Q: What does band alignment in G0W0 (on r²SCAN's bands) give for the (001) surface of Si2Se3S in Cm (remark: from the mean of two unlike faces)?
A: The ionisation potential of the most stable crystal face from one-shot GW is 7.17 eV and the G0W0 electron affinity is 3.35 eV.

Q: What does r²SCAN+rVV10, with faces that a learned potential relaxed and DFT didn't give for Zr6AuAl2 in P-62m (face: (0 0 1))?
A: The formation energy of a 5 nm nanoparticle from MLIP-relaxed slabs (no DFT relaxation) is -0.067 eV per atom.

Q: What does r2SCAN give for manganese nickel nitride antiperovskite (110)?
A: The workfunction is 3.61 eV.

Q: What does PET-MAD, by classical dynamics at 300 K give for Hf2SbAs in P63/mmc (temperature: 1800)?
A: The linear thermal expansion coefficient at 300 K from molecular dynamics with a universal interatomic potential is 10.2 ppm/°C.

Task: estimate the r²SCAN+rVV10 result for BiNaTe2 in C2/c.
Answer: elastic shear modulus 13 GPa and Young's modulus 32 GPa

Q: What does r2SCAN give for Tm3MgPt12 in P4/mmm?
A: The ΔEf is -1.03 eV per atom.

Task: estimate the r2SCAN result for Mo6MgCaS8 in P1.
Answer: density ρ 4.94 g cm⁻³, energy above the convex hull of competing phases -3 meV per atom and cohesive energy per atom 4.91 eV per atom

Q: What does r2SCAN give for the (121) surface of CaReB4 in Pbam (remark: may be polar)?
A: The surface energy σ is 2.51 J/m².